Relaxed structures from a DFT study of these cases:
- an O vacancy with added H near the interface of amorphous HfO2 on amorphous InGaZnO4
- an O vacancy near the interface of amorphous HfO2 on amorphous InGaZnO4

They can include metastable forms and reference structures, such as a clean host or a free molecule. Learned potentials proposed many of the starting structures, and made any amorphous part.

A periodic cell (Ga20HHf40In20O159Zn20, charge +3), relaxed in r2SCAN:
260
Lattice="11 0 0 0 11 0 0 0 26.3517" pbc="T T T"
O 5.985 8.358 0.077
In 1.71 9.494 0.147
O 5.288 10.996 0.343
O 3.332 8.276 0.717
Ga 1.135 4.356 0.762
H 1.218 6.523 0.77
Zn 5.44 1.916 0.883
In 8.962 2.635 0.94
O 0.37 6.072 0.924
O 10.933 8.533 1.019
In 9.854 10.395 1.221
O 2.836 5.335 1.403
O 7.8 9.741 1.425
Zn 7.089 7.656 1.536
O 8.979 7.079 1.612
In 4.865 9.571 1.754
O 6.947 5.403 1.9
O 0.919 10.533 1.93
In 2.077 1.212 1.99
O 6.966 2.493 2.03
Zn 7.368 0.53 2.107
O 3.974 2.082 2.186
O 1.308 3.24 2.308
Zn 3.35 3.856 2.466
O 9.331 1.018 2.624
In 3.335 6.904 2.597
O 9.342 3.894 2.686
Ga 10.845 7.681 2.667
Ga 8.626 5.617 2.757
O 5.322 7.757 2.789
O 3.378 10.511 2.888
Zn 6.175 3.955 3.059
O 1.629 7.988 3.098
O 5.978 10.898 3.288
Ga 1.812 9.786 3.598
O 10.309 6.214 3.74
Zn 4.382 0.959 3.847
O 4.526 4.585 3.769
O 10.126 9.133 3.805
In 0.156 4.111 3.866
Zn 8.487 2.473 4.04
O 1.321 0.665 4.157
O 7.756 6.036 4.489
In 10.28 0.271 4.566
O 3.508 6.698 4.798
In 5.679 7.149 4.77
Ga 6.814 10.383 4.837
O 6.922 3.271 4.904
In 9.065 7.729 4.971
O 7.19 8.635 5.042
O 10.198 2.638 5.091
O 8.227 0.568 5.249
O 3.735 2.059 5.369
O 2.273 9.481 5.39
O 1.416 4.114 5.46
In 3.495 4.474 5.601
Ga 7.283 4.8 5.876
O 5.547 0.064 5.959
In 2.126 0.626 6.139
Zn 5.494 2.106 6.093
Ga 2.958 7.918 6.067
O 5.677 5.615 6.247
O 0.054 10.699 6.475
O 4.745 8.312 6.619
Ga 0.003 3.221 6.754
O 9.903 7.602 6.797
Zn 0.443 8.819 7.008
Ga 8.074 1.066 7.084
Ga 4.87 10.034 7.33
O 8.337 4.915 7.366
O 1.831 7.427 7.393
O 1.147 1.932 7.577
O 6.661 2.179 7.568
O 9.431 2.256 7.68
O 3.339 4.525 7.652
Zn 5.619 6.897 7.742
O 3.181 10.669 7.717
O 0.031 4.779 7.766
Ga 9.728 6.105 7.819
O 8.639 10.624 8.056
Zn 1.768 5.609 8.177
In 10.561 0.507 8.469
O 7.296 7.253 8.645
O 5.898 10.39 8.762
In 7.955 3.432 8.899
O 0.65 9.585 8.914
Zn 2.152 2.289 9.163
In 7.633 9.201 9.188
Ga 4.302 4.5 9.31
O 4.597 6.414 9.288
Ga 2.463 9.978 9.305
Zn 5.611 1.286 9.367
O 4.078 2.62 9.508
O 10.264 6.771 9.495
O 6.205 4.451 9.984
O 3.745 8.873 9.988
O 7.277 1.898 10.184
O 2.464 5.405 10.153
Ga 10.923 8.44 10.21
O 2.237 0.462 10.293
O 10.18 1.02 10.433
In 6.41 6.591 10.54
O 9.001 4.004 10.641
Ga 3.223 7.126 10.576
O 9.271 9.161 10.642
O 1.468 2.733 10.934
Ga 9.683 5.708 10.888
O 6.541 8.77 11.023
O 1.477 7.941 11.099
O 5.149 0.575 11.213
Ga 4.963 9.763 11.173
In 8.382 0.58 11.317
Zn 0.737 0.626 11.57
In 3.516 1.797 11.552
Zn 6.874 3.345 11.64
Ga 1.792 4.374 11.658
O 8.209 6.455 11.667
O 0.058 5.134 11.937
O 4.626 6.738 11.901
O 3.623 3.884 12.073
In 9.88 3.177 12.435
O 0.314 9.928 12.534
In 8.589 8.451 12.576
O 7.963 2.125 12.838
O 4.258 9.358 12.821
Ga 4.557 5.189 12.866
Ga 1.098 8.305 12.982
O 8.097 10.497 13.027
O 6.273 4.498 13.148
O 10.844 1.543 13.197
O 2.727 0.981 13.3
O 10.429 7.437 13.312
O 2.046 6.657 13.462
Zn 5.531 8.17 13.521
O 1.311 3.901 13.583
Zn 7.809 5.784 13.716
O 7.25 7.616 13.884
Zn 10.313 10.706 13.93
O 9.432 4.565 13.98
Hf 0.27 5.671 14.115
Zn 3.3 10.285 14.164
Hf 1.501 2.097 14.427
Hf 7.467 0.946 14.597
O 4.302 5.475 14.694
O 1.872 8.815 14.745
O 5.703 2.233 15.041
Hf 3.014 7.063 15.271
O 4.719 8.163 15.345
Hf 5.723 4.208 15.367
O 9.023 10.878 15.376
O 0.717 0.291 15.507
O 8.488 2.349 15.685
O 7.379 5.196 15.684
O 6.122 10.804 15.701
O 2.943 2.6 15.808
O 0.164 2.796 15.89
O 1.692 5.573 15.863
O 10.244 5.994 15.896
O 3.381 10.689 16.064
Hf 9.21 4.259 16.181
Hf 4.536 1.241 16.467
Hf 10.061 1.164 16.548
Hf 1.307 9.688 16.677
Hf 5.841 9.034 16.755
O 7.497 7.998 16.904
O 2.41 7.803 17.138
O 10.816 8.23 17.11
O 5.406 4.309 17.319
Hf 1.775 3.35 17.41
Hf 0.62 6.382 17.444
O 10.881 4.306 17.649
O 10.452 10.576 17.807
O 5.086 7.392 17.943
O 5.842 1.473 17.998
O 8.316 4.605 17.969
Hf 6.739 6.089 18.113
Hf 9.032 8.736 18.073
O 3.454 2.267 18.221
O 9.327 1.984 18.27
O 2.234 10.191 18.342
O 1.012 1.918 18.54
O 5.07 9.913 18.503
O 7.924 10.366 18.514
O 2.107 5.1 18.572
Hf 3.538 8.461 18.982
Hf 5.183 3.225 19.086
O 8.111 7.167 19.162
Hf 9.799 3.793 19.293
O 10.596 6.068 19.324
Hf 9.63 0.429 19.579
Hf 2.491 0.826 19.582
Hf 6.264 0.246 19.661
O 5.867 5.268 19.735
O 1.673 7.71 19.684
O 9.975 8.795 19.926
O 6.798 2.523 20.113
O 4.504 1.264 20.318
Hf 1.384 5.713 20.388
O 0.456 0.131 20.561
O 8.63 4.807 20.571
O 2.942 9.898 20.612
O 9.667 2.185 20.739
O 4.065 3.856 20.697
O 4.262 7.596 20.7
O 8.047 0.166 20.844
O 0.397 4.008 20.78
Hf 9.265 6.744 20.84
Hf 0.783 9.085 20.974
O 2.183 1.96 21.299
O 5.907 9.916 21.404
Hf 4.614 5.701 21.529
Hf 7.431 3.596 21.664
O 0.143 6.982 21.758
O 7.83 7.815 21.829
Hf 0.318 2.225 21.867
O 2.52 5.944 22.034
Hf 4.032 2.29 22.167
Hf 4.091 9.246 22.216
Hf 7.779 9.818 22.306
O 6.408 5.218 22.393
O 10.011 9.466 22.441
O 2.02 8.663 22.611
O 3.977 0.229 22.78
O 6.077 2.398 22.771
O 8.899 5.693 22.892
O 4.084 4.239 23.112
O 8.598 2.959 23.2
O 5.027 7.311 23.231
O 0.544 0.799 23.445
Hf 7.207 6.804 23.46
Hf 1.404 6.96 23.479
O 0.253 3.347 23.62
O 8.489 0.158 23.826
O 7.093 8.793 24.021
O 3.067 2.116 24.118
Hf 10.337 10.324 24.179
Hf 9.624 4.445 24.289
O 6.102 0.248 24.39
Hf 7.232 1.952 24.428
O 3.853 9.366 24.534
O 10.895 6.066 24.641
Hf 4.12 0.391 24.787
O 2.823 6.308 24.831
O 0.574 8.594 24.876
Hf 3.937 4.173 24.999
Hf 1.072 1.977 25.061
Hf 4.399 7.514 25.25
O 8.253 6.388 25.297
O 5.365 2.712 25.479
O 5.334 5.646 25.498
O 8.088 3.669 25.585
O 9.146 9.23 25.594
Hf 7.156 10.011 25.682
O 10.797 0.519 25.933
O 2.252 3.493 25.963
Hf 9.968 7.363 25.958
O 2.441 0.517 26.142
O 10.691 3.361 26.224
O 7.915 1.003 26.283
Zn 6.991 5.133 26.333

A periodic cell (Ga20HHf40In20O159Zn20, charge +3), relaxed in r2SCAN:
260
Lattice="11 0 0 0 11 0 0 0 26.3517" pbc="T T T"
Zn 6.997 5.127 0.002
O 5.994 8.331 0.114
In 1.709 9.426 0.121
O 5.283 10.952 0.375
H 2.828 5.84 0.467
Ga 0.84 4.211 0.627
O 3.374 8.271 0.692
Zn 5.435 1.861 0.914
In 8.875 2.559 0.974
O 0.346 5.899 0.951
O 3.447 5.453 1.118
O 10.986 8.409 1.057
In 9.928 10.223 1.438
O 7.865 9.691 1.456
O 8.932 6.996 1.556
Zn 7.123 7.713 1.577
In 4.773 9.566 1.792
O 6.878 5.355 1.913
O 1.003 10.427 1.949
Zn 7.36 0.471 2.078
In 2.102 1.124 2.096
O 6.924 2.459 2.121
O 3.963 2.042 2.214
O 1.324 3.301 2.24
Zn 3.253 3.816 2.227
Ga 0.251 7.134 2.36
O 9.331 1.014 2.604
O 9.319 3.884 2.66
Ga 8.581 5.6 2.728
In 3.591 6.782 2.748
O 5.443 7.816 2.864
Zn 6.051 3.984 3.055
O 1.798 7.787 3.086
O 3.336 10.41 3.076
O 5.98 10.88 3.283
O 4.301 4.69 3.574
Ga 1.623 9.63 3.633
O 10.387 6.186 3.695
In 0.139 4.078 3.838
O 10.4 9.387 3.84
Zn 4.38 0.898 3.925
Zn 8.383 2.515 4.006
O 1.327 0.766 4.157
O 7.865 6.145 4.46
In 10.284 0.43 4.619
In 9.306 7.843 4.78
Ga 6.865 10.472 4.838
O 6.855 3.414 4.873
O 3.628 6.737 4.914
In 5.841 7.346 4.872
O 7.404 8.764 5.031
O 10.137 2.71 5.105
O 8.205 0.721 5.257
O 3.756 2.157 5.361
O 1.404 4.13 5.427
O 2.063 9.395 5.448
In 3.469 4.521 5.552
Ga 7.364 4.915 5.841
O 5.535 0.151 5.906
In 2.107 0.726 6.129
Zn 5.506 2.217 6.098
Ga 3.004 7.957 6.132
O 5.768 5.728 6.221
O 0.064 10.857 6.512
O 4.809 8.431 6.606
O 10.019 7.657 6.676
Ga 0.006 3.296 6.763
Zn 0.518 8.918 6.945
Ga 8.095 1.164 7.109
O 8.403 4.997 7.34
Ga 4.894 10.153 7.321
O 1.929 7.498 7.508
O 1.175 2.038 7.586
O 6.679 2.28 7.559
O 3.402 4.593 7.61
O 9.452 2.346 7.708
Zn 5.637 6.957 7.746
O 3.173 10.717 7.661
O 0.085 4.859 7.751
Ga 9.798 6.202 7.753
O 8.652 10.711 8.062
Zn 1.821 5.66 8.185
In 10.58 0.587 8.495
O 7.306 7.34 8.639
O 5.919 10.504 8.746
In 7.963 3.534 8.893
O 0.66 9.647 8.89
Zn 2.158 2.36 9.183
In 7.642 9.284 9.184
Ga 4.325 4.566 9.292
O 4.608 6.486 9.275
Ga 2.471 10.034 9.274
Zn 5.618 1.376 9.39
O 4.085 2.694 9.522
O 10.266 6.838 9.46
O 6.222 4.527 9.964
O 3.754 8.947 9.982
O 7.295 1.974 10.178
O 2.507 5.435 10.152
Ga 10.937 8.493 10.177
O 2.245 0.519 10.269
O 10.196 1.08 10.458
In 6.424 6.667 10.535
O 9.019 4.061 10.639
Ga 3.232 7.186 10.554
O 9.288 9.217 10.632
Ga 9.701 5.766 10.861
O 1.472 2.784 10.954
O 6.542 8.844 11.007
O 1.482 7.976 11.083
O 5.153 0.641 11.223
Ga 4.962 9.827 11.185
In 8.387 0.641 11.322
Zn 0.759 0.648 11.583
In 3.514 1.851 11.571
Zn 6.902 3.399 11.64
O 8.227 6.514 11.646
Ga 1.801 4.431 11.67
O 0.072 5.198 11.923
O 4.633 6.79 11.886
O 3.608 3.924 12.126
In 9.912 3.215 12.422
O 0.326 9.953 12.535
In 8.604 8.496 12.568
O 7.979 2.169 12.84
O 4.263 9.408 12.827
Ga 4.566 5.246 12.858
Ga 1.102 8.325 12.973
O 8.08 10.533 13.014
O 6.277 4.541 13.132
O 10.839 1.563 13.201
O 2.702 0.998 13.294
O 10.429 7.478 13.326
O 2.047 6.677 13.454
Zn 5.538 8.223 13.53
O 1.267 3.922 13.59
Zn 7.809 5.82 13.715
O 7.256 7.652 13.866
Zn 10.329 10.729 13.939
O 9.425 4.597 13.968
Hf 0.255 5.705 14.122
Zn 3.285 10.309 14.176
Hf 1.486 2.121 14.434
Hf 7.463 0.959 14.591
O 4.301 5.503 14.69
O 1.865 8.829 14.75
O 5.695 2.238 15.021
Hf 3.007 7.078 15.272
O 4.706 8.19 15.337
Hf 5.708 4.213 15.353
O 9.02 10.887 15.368
O 0.708 0.291 15.522
O 8.48 2.354 15.693
O 7.359 5.21 15.679
O 6.128 10.815 15.71
O 2.93 2.614 15.815
O 0.153 2.785 15.902
O 1.673 5.6 15.855
O 10.226 6.004 15.905
O 3.388 10.702 16.076
Hf 9.194 4.267 16.174
Hf 4.536 1.255 16.469
Hf 10.045 1.159 16.566
Hf 1.276 9.68 16.686
Hf 5.82 9.045 16.766
O 7.477 8.007 16.911
O 2.388 7.804 17.141
O 10.795 8.223 17.131
O 5.388 4.26 17.301
Hf 1.756 3.33 17.427
Hf 0.606 6.374 17.456
O 10.861 4.297 17.644
O 10.414 10.564 17.826
O 5.055 7.376 17.913
O 5.821 1.44 18.02
O 8.294 4.595 17.954
Hf 6.709 6.078 18.098
Hf 9.008 8.72 18.093
O 3.434 2.247 18.235
O 9.298 1.968 18.288
O 2.21 10.182 18.341
O 5.05 9.881 18.532
O 0.988 1.9 18.553
O 2.083 5.084 18.578
O 7.9 10.351 18.553
Hf 3.499 8.439 18.974
Hf 5.168 3.2 19.091
O 8.07 7.146 19.169
Hf 9.775 3.779 19.29
O 10.562 6.029 19.334
Hf 9.578 0.417 19.605
Hf 2.463 0.801 19.595
Hf 6.236 0.207 19.698
O 5.804 5.255 19.694
O 1.625 7.679 19.687
O 9.94 8.738 19.948
O 6.769 2.479 20.141
O 4.473 1.221 20.335
Hf 1.349 5.68 20.401
O 8.569 4.773 20.54
O 0.401 0.104 20.582
O 2.891 9.867 20.619
O 4.044 3.809 20.7
O 4.218 7.559 20.667
O 9.601 2.181 20.767
O 0.371 3.961 20.779
Hf 9.226 6.697 20.845
O 8.024 0.109 20.905
Hf 0.738 9.047 21.004
O 2.152 1.916 21.329
O 5.885 9.858 21.421
Hf 4.598 5.672 21.501
Hf 7.462 3.516 21.689
O 0.111 6.912 21.791
Hf 0.28 2.177 21.887
O 7.808 7.727 21.887
O 2.505 5.889 22.037
Hf 4.012 2.248 22.175
Hf 4.06 9.196 22.208
O 6.383 5.146 22.346
Hf 7.749 9.724 22.344
O 10 9.398 22.459
O 1.996 8.594 22.617
O 3.952 0.194 22.792
O 6.055 2.362 22.802
O 8.846 5.545 22.875
O 4.055 4.196 23.111
O 8.592 2.827 23.241
O 4.965 7.283 23.159
O 0.505 0.719 23.473
Hf 7.148 6.671 23.509
Hf 1.413 6.878 23.495
O 0.251 3.267 23.629
O 8.456 0.008 23.921
O 7.007 8.685 24.058
O 3.067 2.081 24.162
Hf 10.319 10.2 24.238
Hf 9.586 4.363 24.285
O 6.09 0.188 24.414
Hf 7.189 1.904 24.466
O 3.843 9.323 24.509
O 10.935 5.912 24.648
Hf 4.12 0.339 24.799
O 2.879 6.264 24.891
O 0.577 8.464 24.877
Hf 3.954 4.165 24.988
Hf 1.09 1.846 25.064
O 5.508 5.664 25.235
Hf 4.468 7.526 25.228
O 8.321 6.259 25.265
O 5.357 2.704 25.526
O 8.054 3.613 25.612
O 9.139 9.065 25.606
Hf 7.199 9.944 25.693
O 10.872 0.293 25.982
O 2.202 3.547 25.97
Hf 10.021 7.231 25.975
O 2.47 0.475 26.169
O 10.601 3.1 26.172
O 7.847 0.961 26.315

A periodic cell (Ga20HHf40In20O159Zn20, charge +3), relaxed in r2SCAN:
260
Lattice="11 0 0 0 11 0 0 0 26.3517" pbc="T T T"
In 1.744 9.425 0.101
O 6.015 8.308 0.151
O 5.331 10.929 0.386
Ga 0.905 4.145 0.598
O 3.431 8.231 0.671
O 4.035 4.918 0.794
Zn 5.489 1.834 0.953
In 8.925 2.521 0.984
O 0.287 5.769 0.962
O 0.168 8.301 1.16
O 7.913 9.651 1.468
O 9.002 7.014 1.594
Zn 7.193 7.697 1.575
In 9.991 10.055 1.616
In 4.823 9.557 1.811
O 6.935 5.372 1.894
In 2.124 1.141 2.009
In 3.931 6.541 1.99
Zn 7.439 0.446 2.071
O 1.119 10.354 2.063
O 6.975 2.459 2.176
O 1.425 3.273 2.233
Zn 3.401 3.752 2.21
O 4.018 1.933 2.297
Ga 0.401 6.957 2.386
O 9.4 0.996 2.599
O 9.366 3.873 2.646
Ga 8.643 5.591 2.718
O 5.447 7.748 2.806
Zn 6.07 4.031 3.034
O 2.148 7.073 2.989
O 3.463 10.296 3.246
O 6.045 10.851 3.243
O 4.337 4.776 3.564
O 10.467 6.165 3.747
In 0.165 4.029 3.824
O 10.157 9.461 3.812
Ga 1.744 9.881 3.792
Zn 4.431 0.868 3.982
Zn 8.336 2.534 3.98
H 2.458 6.899 3.962
O 1.388 0.767 4.208
O 7.916 6.123 4.421
In 10.247 0.466 4.65
In 5.558 7.364 4.83
In 9.2 7.853 4.757
Ga 6.843 10.439 4.838
O 6.836 3.458 4.884
O 10.076 2.708 5.099
O 3.389 6.673 5.079
O 7.236 8.698 5.073
O 8.149 0.716 5.281
O 1.698 8.977 5.344
O 3.757 2.283 5.387
O 1.382 3.952 5.451
In 3.42 4.558 5.554
O 5.441 0.205 5.795
Ga 7.333 4.995 5.81
Zn 5.539 2.304 6.049
In 2.068 1.131 6.195
O 5.726 5.795 6.19
Ga 2.861 7.902 6.313
O 0.107 0 6.522
O 4.671 8.476 6.588
O 9.904 7.754 6.674
Ga 10.87 3.382 6.782
Zn 0.39 9.014 6.949
Ga 8.047 1.196 7.122
Ga 4.792 10.226 7.233
O 8.325 5.05 7.343
O 3.036 10.735 7.515
O 6.625 2.296 7.574
O 3.31 4.64 7.628
O 1.064 2.196 7.701
O 9.379 2.413 7.713
O 10.992 4.99 7.675
Zn 5.635 7.033 7.718
Ga 9.67 6.312 7.769
O 1.845 7.601 7.759
O 8.646 10.764 8.078
Zn 1.725 5.693 8.243
In 10.544 0.681 8.536
O 7.305 7.386 8.613
O 5.877 10.569 8.613
In 7.886 3.592 8.898
O 0.563 9.738 8.895
Zn 2.116 2.476 9.249
O 4.572 6.556 9.232
In 7.585 9.345 9.162
Ga 2.396 10.093 9.202
Ga 4.278 4.631 9.277
Zn 5.577 1.415 9.361
O 4.051 2.754 9.529
O 10.208 6.896 9.474
O 6.172 4.588 9.949
O 3.684 9.023 9.937
O 2.196 0.584 10.21
O 7.245 2.014 10.186
O 2.487 5.464 10.172
Ga 10.883 8.557 10.182
O 10.151 1.174 10.502
In 6.386 6.719 10.518
Ga 3.184 7.245 10.5
O 8.966 4.11 10.638
O 9.226 9.286 10.639
Ga 9.66 5.81 10.874
O 6.465 8.893 10.943
O 1.436 2.832 11.021
O 1.436 8.012 11.062
O 5.098 0.662 11.172
Ga 4.884 9.857 11.17
In 8.338 0.666 11.328
Zn 0.743 0.693 11.586
In 3.493 1.893 11.574
Zn 6.891 3.437 11.648
O 8.185 6.574 11.641
Ga 1.788 4.488 11.722
O 4.593 6.832 11.847
O 0.036 5.227 11.923
O 3.588 3.955 12.159
In 9.902 3.232 12.399
O 0.298 9.981 12.507
In 8.581 8.542 12.585
O 7.97 2.198 12.841
Ga 4.553 5.301 12.842
O 4.218 9.436 12.818
Ga 1.083 8.35 12.955
O 7.956 10.553 13.002
O 6.257 4.581 13.118
O 10.832 1.595 13.221
O 2.673 1.02 13.281
O 10.399 7.521 13.325
O 2.017 6.701 13.429
Zn 5.516 8.281 13.527
O 1.242 3.969 13.613
Zn 7.781 5.85 13.719
O 7.223 7.683 13.863
O 9.4 4.62 13.961
Zn 10.377 10.754 13.961
Hf 0.214 5.745 14.127
Zn 3.256 10.34 14.185
Hf 1.479 2.163 14.44
Hf 7.446 0.972 14.585
O 4.284 5.543 14.677
O 1.84 8.857 14.736
O 5.682 2.256 15.011
Hf 5.671 4.231 15.35
Hf 2.985 7.11 15.252
O 4.682 8.228 15.327
O 9.021 10.899 15.336
O 0.704 0.301 15.526
O 8.473 2.361 15.697
O 7.328 5.221 15.678
O 6.124 10.835 15.718
O 2.928 2.64 15.821
O 1.643 5.647 15.832
O 0.154 2.778 15.917
O 10.193 6.024 15.911
O 3.384 10.729 16.08
Hf 9.17 4.279 16.171
Hf 4.54 1.274 16.479
Hf 10.028 1.165 16.564
Hf 1.265 9.693 16.701
Hf 5.808 9.057 16.765
O 7.475 8.042 16.906
O 2.38 7.825 17.131
O 10.787 8.234 17.136
O 5.369 4.237 17.294
Hf 1.749 3.327 17.446
Hf 0.598 6.383 17.456
O 10.854 4.306 17.63
O 10.407 10.575 17.83
O 8.281 4.6 17.949
O 5.048 7.377 17.889
O 5.826 1.434 18.033
Hf 6.697 6.079 18.099
Hf 9.002 8.729 18.098
O 3.437 2.242 18.241
O 9.3 1.977 18.293
O 2.205 10.199 18.347
O 5.054 9.877 18.545
O 0.991 1.919 18.598
O 2.078 5.088 18.563
O 7.908 10.369 18.576
Hf 3.493 8.435 18.968
Hf 5.178 3.189 19.107
O 8.06 7.152 19.163
Hf 9.777 3.789 19.286
O 10.558 6.019 19.326
Hf 9.567 0.429 19.618
Hf 2.479 0.809 19.613
Hf 6.241 0.201 19.722
O 5.788 5.252 19.674
O 1.614 7.677 19.677
O 9.938 8.721 19.954
O 6.784 2.466 20.157
O 4.485 1.222 20.346
Hf 1.35 5.675 20.4
O 8.565 4.778 20.53
O 0.377 0.107 20.605
O 4.203 7.546 20.638
O 2.883 9.871 20.621
O 4.054 3.796 20.717
O 9.571 2.202 20.782
O 0.379 3.946 20.769
Hf 9.232 6.699 20.832
O 8.043 0.078 20.949
Hf 0.729 9.035 21.019
O 2.166 1.9 21.358
O 5.902 9.829 21.423
Hf 4.614 5.659 21.511
Hf 7.524 3.475 21.706
O 0.122 6.883 21.783
Hf 0.281 2.154 21.882
O 7.837 7.699 21.919
O 2.521 5.858 22.022
Hf 4.032 2.272 22.208
Hf 4.055 9.202 22.189
O 6.421 5.122 22.31
Hf 7.741 9.681 22.377
O 10.039 9.339 22.481
O 2.004 8.576 22.62
O 4.011 0.189 22.795
O 6.091 2.344 22.818
O 8.869 5.46 22.891
O 4.971 7.311 23.077
O 4.104 4.202 23.163
O 8.629 2.768 23.282
O 0.481 0.676 23.474
Hf 7.195 6.577 23.542
Hf 1.464 6.839 23.5
O 0.28 3.22 23.629
O 8.493 10.912 23.981
O 7.005 8.6 24.114
O 3.073 2.021 24.159
Hf 9.628 4.322 24.314
Hf 10.353 10.123 24.265
O 6.146 0.129 24.409
Hf 7.205 1.876 24.489
O 3.838 9.339 24.524
O 0.01 5.849 24.654
Hf 4.187 0.342 24.806
O 2.979 6.301 24.829
O 0.62 8.392 24.909
Hf 1.131 1.79 25.037
Hf 3.988 4.179 25.092
O 5.707 5.735 25.074
Hf 4.563 7.538 25.106
O 8.445 6.188 25.288
O 5.372 2.62 25.528
O 8.083 3.575 25.642
O 9.201 8.989 25.666
Hf 7.263 9.898 25.717
O 2.192 3.493 25.885
O 0.036 0.121 26.028
Hf 10.112 7.17 26.01
O 2.562 0.481 26.244
O 10.657 2.988 26.19
O 7.871 0.935 26.342
Zn 7.033 5.113 26.346
